According to PBEsol ΔSCF on r²SCAN+rVV10 geometries, a surface Si atom (bonded to 3 Si, and to Si of the adsorbate; 0.3 Å below the adsorbate-free surface's top heavy atom) beside intact adsorbed Si2Cl6 on adsorbate-free Si(100) with buckled Si-Si dimers in a p(2×2) arrangement (θ = 0.85 nm⁻²) (remark: its lab check passed, but had no case like this; at best metastable, as a reacted form is lower) has a core-level Si 2p3/2 binding energy (from the vacuum level of the adsorbate-free surface, calibrated to one measured line) of 104.51 eV and a core-level Si 2p3/2 binding-energy shift (relative to the substrate's own line) of 0.17 eV.
At the r²SCAN ΔSCF on r²SCAN+rVV10 geometries level, a Si atom (in Cl5Si2; bonded to 2 Cl and Si, and to O of the surface) of the adsorbed product of the step O-H* + Si2Cl6 → O-Si(SiCl3)Cl2* + HCl (SiCl3 = trichlorosilyl) on SiO2(101) (α-cristobalite, single SiOH: 4.9 nm⁻²) (θ = 0.61 nm⁻²) (remark: its lab check passed, but had no case like this; the product may have lower forms) shows a core-level Si 2p3/2 binding energy (from the vacuum level of the adsorbate-free surface, calibrated to one measured line) of 108.66 eV, a core-level Si 2p3/2 binding-energy shift (relative to the substrate's own line) of 0.01 eV, an initial-state part of the Si 2p3/2 shift (relative to the substrate's own line) of 0.70 eV and a final-state (screening) part of the Si 2p3/2 shift (relative to the substrate's own line) of -0.69 eV.